First-principles data

Crystal; Symmetry; System; Method; Electronic density of states near the Fermi level (within about 0.2 eV) [states/eV per atom]; Fermi velocity averaged over the Fermi surface [10⁵ m/s]; Energy relative to the unstrained structure [meV atom⁻¹]; Shear stress τ [GPa]
ZrNbN2; P4/mmm; [110]–[001] shear strain: +3.38%; HSE06; 0.370; 9.550; 5.231; 4.313